DFT results

r²SCAN predicts that the (310) surface of Ni3GaB (Pm-3m) (no spin) has a surface energy of 1.53 J/m².
HSE predicts that Al2Si2O7 (P21/c, #14) has a theoretical least direct gap of 7.12 eV, a density of 3.22 g/cm³ and an energy above competing phases of 49 meV/atom. In the lab, Al2Si2O7 (metakaolinite) shows a density of 2.6 g/cm³ (298 K).
phonons alone in r²SCAN, at 300 K gives Al3ZnNiPr (P-6m2, #187) a mean free path of electrons at 300 K in r2SCAN of 9.1 nm.
DD-r²SCANH predicts that Co2CaSiO6 (C2/m, #12) has a theoretical band gap of 5.73 eV.
r²SCAN gives Ga2InCa2Si3O12F (P21/m, #11) a shear modulus of 56 GPa and a Young's modulus of 145 GPa.
r²SCAN predicts that Ni4TiH (Cmmm, #65) has a volume of 9.7 Å³ per atom.
r²SCAN with the coupling to phonons gives Ti4BN2 (Cmcm, #63) a Sommerfeld coefficient γ in r2SCAN of 7.32 mJ/(mol K²).
r²SCAN+rVV10 predicts that sodium metaantimonite (Cc, #9) has a net moment of 0.00 μB per atom.